We ran HSE06 on V_O near the orthorhombic HfO2(100)/amorphous SiO2 interface (5.0 Å into the amorphous SiO2 from interface 1, total charge +1, reaction: Si-H-Si → Si-Si + H on a nearby anion) (remark: one path at one site in one model; not checked against measurements) and found that its forward barrier is 1.47 eV.

We ran r2SCAN+rVV10 + SOC on Ge adatom on free-standing monolayer h-BN (remark: the conduction band edge is a weakly bound state; such values missed their lab check) and found that its transition level below conduction band (+2/+1) is 7.02 eV, its transition level below conduction band (+1/0) is 4.53 eV and its transition level below conduction band (0/-1) is 0.81 eV.

When Cu(dmap)2 adsorbed on Al-terminated θ-CuAl2(001) precovered with 5.5 C2H5 per nm² (1.83 nm² cell, dmap: 1-dimethylamino-2-propoxide) is calculated with RPBE//rev-vdW-DF2 (remark: the same calculation in rev-vdW-DF2 missed its lab check on clean surfaces; the surface itself rearranges; the layer rearranges into a higher form than its reference, and a lower one may exist; an adsorbed state may be short-lived; it may split as it lands; a bond is so stretched that an adsorbate may be little more than its pieces; the clean surface was searched harder than the layer), the change in adsorption energy from the clean surface (positive if weaker) is 5.66 eV.

We ran PBEsol on r2SCAN geometries on Ca migration by the vacancy mechanism in IrO2 in P42/mnm (on Ir's site, paired with a vacancy of Ir) (remark: not checked against measurements; a structure wasn't relaxed in its final electronic state) and found that its solute-vacancy binding energy (positive if they attract) is 0.06 eV.